First-principles data

| crystal | case | method | remark | energy of the conduction valley at 0.33 of the way from Γ to Z relative to the band edge (undoped host) [eV] | change on doping in the energy of the conduction valley at 0.33 of the way from Γ to Z relative to the band edge [eV] |
|---|---|---|---|---|---|
| Si3Ge in the P-4m2 structure with 12.5% In occupancy of the Ge sublattice (1.5×10²¹ cm⁻³) | ordered alloy, periodic dopants in charge state q = 0, undoped lattice parameters from r2SCAN, w/o SOC | r²SCAN | not checked against measurements | 0.189 | -0.005 |
| P-4m2 Si3Ge with 3.8×10²⁰ Sb atoms/cm³ occupying 3.12% of the Ge positions | ordered alloy, periodic dopants in charge state q = 0, undoped lattice parameters from r2SCAN, w/o SOC | HSE06 on r2SCAN geometries | not checked against measurements | 0.180 | 0.040 |
| Si3Ge (P-4m2) with 4.17% of the Si atoms replaced by P (1.5×10²¹ cm⁻³) | ordered alloy, periodic array of neutral dopants, site beside 4 Si, at the undoped r2SCAN lattice, site symmetry -42m, no spin-orbit coupling | LAK on r2SCAN geometries | not checked against measurements; another form is close in energy, and other methods may prefer it | 0.156 | -0.065 |
| Si3Ge in the P-4m2 structure with 4.17% As occupancy of the Si sublattice (1.5×10²¹ cm⁻³) | ordered alloy, periodic array of neutral dopants, site beside 2 Si and 2 Ge, at the undoped r2SCAN lattice, site symmetry mm2, no spin-orbit coupling | HSE06 on r2SCAN geometries | not checked against measurements; another form is close in energy, and other methods may prefer it | 0.180 | -0.036 |
| P-4m2 Si3Ge with 7.5×10²⁰ In atoms/cm³ occupying 6.25% of the Ge positions | ordered alloy, periodic dopants in charge state q = 0, undoped lattice parameters from r2SCAN, w/o SOC | HSE06 on r2SCAN geometries | not checked against measurements | 0.179 | -0.007 |